Calculated properties

| crystal | symmetry | case | theory | N(E) within ~0.4 eV of EF [states/eV per atom] |
|---|---|---|---|---|
| WPd4Au | Pmmm, No. 47 | - | GAM | 0.589 |
| Ti5Ge | C2/m, No. 12 | point defect Ta_Ti (site 1 of 3), 1-in-30 replacement | r²SCAN+SOC | 1.122 |
| Mg5PdZn2 | Fmmm, No. 69 | point defect V_Mg^0 (6-fold site), 32 atoms per supercell | HISS | 0.284 |
| Nb5Ru6Pd | Immm, No. 71 | - | HSE | 0.474 |
| ordered Hf0.2Ti0.8C | C2/m, No. 12 | point defect V_C^0 (next to 2 Hf and 4 Ti), 30 atoms per supercell | rev-vdW-DF2 | 0.203 |
| YNi4Zn8 | C2/m | - | r²SCAN | 0.494 |
| MoPt2-type WPt2 | - | - | GGA-PBEsol | 0.513 |
| YSc2AlC | P4/mmm, No. 123 | - | r²SCAN | 0.297 |